When SrSn2TeS2 [C2] is calculated with revTPSS (remark: doubtful: it includes the strain energy of another functional's geometry), the energy of mixing from SrSn2Te3 and SrSn2S3 in the Immm structure is 35.04 meV/atom.